With DFT (r2SCAN), we obtain for intermetallic La2AuCu (space group #26) a volume of 26 Å³/atom. With SevenNet-l3i5 (machine-learned potential), we obtain for intermetallic TiAg5 (space group #65) a volume of 18 Å³/atom.